clean amorphous InGaZnO$_{4}$, surface Zn atom (bonded to 3 O, and to Cl of the adsorbate; 1.7 Å below the adsorbate-free surface's top heavy atom) beside intact adsorbed SiMe3Cl, adsorbed at an areal density of 0.86/nm² | HSE06 ΔSCF on r2SCAN+rVV10 geometries (remark: its lab check passed, but had no case like this; one small patch, and a learned potential made the glass; its calibration, in a metal, may not carry over; at best metastable, as a reacted form is lower) | core-level Zn 2p3/2 binding energy (from the vacuum level of the adsorbate-free surface, calibrated to one measured line) 1027.80 eV
hydroxylated w-ZnO(0001) with a bridging OH coverage of 5.6 nm⁻², surface Zn atom (bonded to 3 O, and to Cl of the adsorbate; 1.1 Å below the adsorbate-free surface's top heavy atom; one of 2 alike) beside the adsorbed product of the step O-H* + ZrCl4 → O-ZrCl3* + HCl, adsorbed at an areal density of 0.92/nm² | PBEsol ΔSCF on r2SCAN+rVV10 geometries (remark: its lab check passed, but had no case like this; the slab has an unscreened polarization field; the slab's own field lowers the top's lines by roughly 0.2 eV against the substrate's; its calibration, in a metal, may not carry over; the product may have lower forms) | core-level Zn 2p3/2 binding energy (from the vacuum level of the adsorbate-free surface, calibrated to one measured line) 1024.45 eV